We ran TASK on r2SCAN geometries on I-doped β-Ga2O3 (C2/m, 2.78% of O sites substituted, 1.6×10²¹ cm⁻³) (periodic array of neutral dopants, site beside 3 Ga (1 of them tetrahedral), at the undoped r2SCAN lattice, no spin-orbit coupling) (remark: not checked against measurements; forms that distort the whole host were lower) and found that its number of free electrons per dopant is 1. When Hf–O bond cleavage by H3PO4 in the hafnium silicate cluster model HfF3-OSi(OH)3 in aqueous solution (3 additional explicit waters, etchant concentration 1 mol/L, via initial coordination of the entering group to the metal) is calculated with LC-ωPBE-D3(BJ)/SMD//B3LYP-D4 (remark: this method missed its lab check; rough, as its top isn't a saddle; the metal has fewer neighbors than in many solids, so may react far more easily than its film; the metal may hold too few waters; ωB97M-V's barriers on metals are below measured ones; forms with a further bridge, which can be much lower, were left out), the Gibbs energy barrier at 25 °C (largest rise from the reactants or any minimum reached first) is 62.5 kJ/mol and the log10 of the Eyring rate per bond in s⁻¹ (25 °C, 1 mol/L of etchant) is 1.8. We ran PW6B95-D3(BJ)//ωB97X-D3(BJ) on the reactant complex of the gas-phase reaction Si(CH3)3(OCH3) + C6H5OH → Si(CH3)3(OC6H5) + CH3OH (singlet; second reactant: a molecular model of a phenolic hydroxyl; surface modeled: an oxidised carbon mask, or a resist) (remark: not checked against measurements) and found that its enthalpy at 298 K relative to the separated reactants is -31.9 kJ/mol. We ran HSE06 ΔSCF on r2SCAN+rVV10 geometries on a C atom (bonded to O and 2 C; one of 6 alike) of gaseous tris(acetylacetonato)cobalt (Co(acac)3) (free molecule) and found that its core-level C 1s binding energy (from the vacuum level, calibrated to one measured line) is 292.07 eV and its core-level C 1s binding-energy shift (relative to C bonded to 4 H in gaseous CH4) is 1.23 eV. We ran LDA on r2SCAN geometries on the coherent twin boundary on (111) in CSi (space group F-43m, #216) (rotation twin, 3% compression along the plane normal, enthalpy at that constant normal stress) and found that its step in an electron's potential energy across the fault (going towards the cation face) is 0.169 eV. When the gas-phase dissociation Nb(NtBu)Cl → NbCl + NtBu is calculated with B2GP-PLYP-D3(BJ)//ωB97X-D3(BJ) (remark: not checked against measurements), the bond dissociation energy at 0 K is 5.82 eV. When H_i near the Si3N4/GaN interfaces (polar faces of GaN) (0.0 Å into the amorphous Si3N4 from interface 2, the N face, (000-1), of GaN against Si3N4, bonded to 1 N at charge +1, bonded to 1 N at charge -1) is calculated with DFT (r2SCAN) (remark: one site in one model; the defect moves or rebonds away from this site; the H stays a proton, with its electrons on the stack's own atoms; the same calculation in HSE06 missed its lab check), the transition level above valence band of GaN (+1/-1) is 1.42 eV. When Be and Sn co-doped wurtzite GaN (4.17% and 4.17% of cation sites, respectively) (fully relaxed, single Ga44Be2Sn2N48 SQS) is calculated with hybrid DFT (HSE06) (remark: not checked against measurements), the electromechanical coupling kt² is 1.6 %. When Zn adatom on a free-standing 1H-MoSe2 monolayer containing a single top-layer Se vacancy (deposited from above, final relaxed position) is calculated with r2SCAN+rVV10 (remark: this method missed its lab check), the height above the sheet's mid-plane is 1.72 Å. When the reaction Si(nBu)(OH)3 → C4H11O3Si* + H* (by C-H scission; Si(nBu)(OH)3 = butyltrihydroxysilane) on bare W(110) (1.13 nm² cell) is calculated with rev-vdW-DF2//r2SCAN+rVV10 (remark: r2SCAN+rVV10 missed its lab check on barriers; crowded by its periodic images), the transition-state energy (relative to the separated reactants) is -1.00 eV. We ran optB88-vdW//rev-vdW-DF2 on CH3C/Mo(321) (lateral cell area: 1.11 nm²) (remark: a forced packing, past saturation) and found that its mean formation energy per adsorbate (13.5 per nm², against CH4(g) and H2(g)) is 2.34 eV. When the reaction RuOF4* + AlH3* → AlH3F* + RuOF3* on Ru(0001) is calculated with harmonic transition-state theory on optB88-vdW//rev-vdW-DF2 (remark: the same calculation in rev-vdW-DF2 missed its lab check on barriers), the log10 of the forward rate constant in s⁻¹ (200 °C, per site at unit coverages) is 10.7, the log10 of the forward rate constant in s⁻¹ (300 °C, per site at unit coverages) is 10.9, the log10 of the forward rate constant in s⁻¹ (400 °C, per site at unit coverages) is 11.1 and the log10 of the backward rate constant in s⁻¹ (300 °C, per site at unit coverages) is -9.6. We ran r2SCAN+rVV10 on perovskite BaTiO3 ((111) film at 0% biaxial strain, space group Cm, pseudocubic axes a ≤ b ≤ c) (remark: not checked against measurements; functionals give different space groups; the cell is polar, so this may be a frozen ferroelectric's response) and found that its ionic polarization from formal charges is 23.2 μC/cm². When the reaction [C4H9S]* + Ru(chd)(CO)3 → [C4H9S]Ru(chd)(CO)2* + CO (Ru(chd)(CO)3 = tricarbonyl(1,3-cyclohexadiene)ruthenium) at a full inhibitor layer of butanethiol (bound by BuSH → C4H9S* + ½ H2; 5.6 per nm²) on bare TiN(100) (1.78 nm² cell) is calculated with optB88-vdW//r2SCAN+rVV10 (remark: not checked against measurements; from a constrained structure, not a true saddle; its electronic state is in doubt; the reference layer relaxed to a lower form), the activation barrier (from the adsorbed state) is 5.75 eV. When O vacancy with added H near the amorphous HfO2/amorphous In3GaZn2O8 interface (distance from interface 1 into the amorphous In3GaZn2O8: 6.4 Å) is calculated with DFT (r2SCAN) (remark: one site in one model; the passivant doesn't stay bonded at the defect; this method missed its lab check), the O-H bond length (charge state +3) is 1.004 Å, the harmonic O-H stretch wavenumber (charge state +3) is 2957 cm-1, the anharmonic O-H stretch wavenumber (charge state +3) is 2509 cm-1, the harmonic O-D stretch wavenumber (charge state +3) is 2152 cm-1 and the anharmonic O-D stretch wavenumber (charge state +3) is 1925 cm-1. We ran rev-vdW-DF2//r2SCAN+rVV10 on the etch step (*Si)2(*SiF)SiF + F2(g) → (*Si)2SiF2 + *SiF2 (F2 breaking the Si-Si dimer bond) on Si(100)-(2×1), with one F on each dimer atom (1.18 nm² cell) (remark: not checked against measurements) and found that its reaction energy (from the separated reactants to the product) is -8.01 eV. We ran DD-r2SCAN on Zr on Hf's site next to interstitial H in monoclinic HfO2 (space group P21/c) (net spin 1 μB at charge 0 and 0 μB at charge -1, in a metastable form at charge -1) (remark: one charge is never the lowest (negative U); a lower electronic state was found; the host also self-traps holes; such values missed their lab check) and found that its emission width at 0 K (hole capture at charge -1) is 0.49 eV. We ran scalar-relativistic PBE0 on the Ta + Tl system (two neutral atoms in free space) (lowest-lying state found, central collision (b = 0), energy in the centre-of-mass frame) (remark: not checked against measurements; lacks spin-orbit coupling, which matters here) and found that its distance of closest approach (at 1 eV) is 2.198 Å, its distance of closest approach (at 3 eV) is 2.069 Å, its distance of closest approach (at 10 eV) is 1.838 Å, its distance of closest approach (at 30 eV) is 1.573 Å and its distance of closest approach (at 100 eV) is 1.276 Å. When near-interfacial V_O in an amorphous HfO2/InGa3Zn2O8 bilayer, both layers amorphous (layer: amorphous HfO2, distance from interface 1: 4.4 Å, bonded atoms: 3 Hf) is calculated with hybrid DFT (HSE06) (remark: one site in one model), the net spin moment (charge state 0) is 0.00 μB and the shortest distance across the vacancy, Hf-Hf (charge state 0) is 3.09 Å. We ran r2SCAN+rVV10 on one He atom in amorphous ZrO2 (at one cell's lowest site, centred 2.38 Å from the nearest atom of the undisturbed glass, closest contact He to O 2.41 Å) (remark: not checked against measurements; a learned potential made the glass) and found that its solution energy (from the free gas, negative if bound) is 0.16 eV and its zero-point correction to the solution energy is 0.05 eV. We ran transition-state theory on r2SCAN+rVV10 on the reaction O-[C4H12NSi]* + Hf(NMe2)4 → O-Hf(NMe2)3* + [C4H12NSi]NMe2 (Hf(NMe2)4 = tetrakis(dimethylamido)hafnium) at a full inhibitor layer of bis(dimethylamino)dimethylsilane (bound by SiMe2(NMe2)2 + H* → SiC4H12N* + C2H7N; 2.0 per nm²), less one molecule per cell, on β-Si3N4(0001) with 6.0 × 10¹⁴ cm⁻² OH and 6.0 × 10¹⁴ cm⁻² NH (A = 1.50 nm², P = 10 Pa) (remark: not checked against measurements; a structure isn't fully relaxed; an upper limit; from a constrained structure, not a true saddle; the final products' energy is unknown; the slab has a lower form; the true top may be higher; with estimated vibrations) and found that its log10 of the net rate per site in s⁻¹, ignoring competing reactions (150 °C) is -13.6, its log10 of the net rate per site in s⁻¹, ignoring competing reactions (250 °C) is -11.8 and its log10 of the net rate per site in s⁻¹, ignoring competing reactions (350 °C) is -10.6. We ran r2SCAN on PBEsol geometries on randomly placed Zr vacancies in Al3Zr (space group Pm-3m, #221) (defect-to-lattice-site ratio 5.8:100, corresponding to 23% of the zirconium positions) and found that its rough share of the projected density of states at the Fermi level (on Zr) is 64 % and its rough share of the projected density of states at the Fermi level (on Al) is 36 %. We ran DFT (r2SCAN) on m-phase Hf0.5Zr0.5O2 (P21/c) with a silicon content of 6.25% of all cations (coherent with the (111) plane of the polar phase at +2% biaxial strain, in its own most stable orientation, one SQS supercell (Hf15Zr15Si2O64)) (remark: not checked against measurements) and found that its mean static permittivity (at fixed strain) is 19.7, its static permittivity normal to the film (at fixed strain, with its long axis at about 55° to the film's normal, its twofold axis at about 55° to the film's normal and the normal within its obtuse angle) is 20.1, its mean optical permittivity is 4.73, its lowest principal static permittivity (at fixed strain) is 16.1, its middle principal static permittivity (at fixed strain) is 20.9 and its highest principal static permittivity (at fixed strain) is 22.0. When Cl on S's site in 2H-MoS2 (space group P63/mmc) is calculated with r2SCAN+rVV10 with HSE06 band edges (remark: this method missed its lab check on levels), the zero phonon line (hole capture at charge 0) is 0.99 eV, the relaxation energy (hole capture at charge 0) is 0.18 eV, the mean phonon energy (hole capture at charge 0) is 29 meV, the lower bound on the Huang Rhys factor (hole capture at charge 0) is 6.1, the classical barrier to nonradiative capture (hole capture at charge 0) is 0.93 eV and the emission width at 300 K (hole capture at charge 0) is 0.24 eV.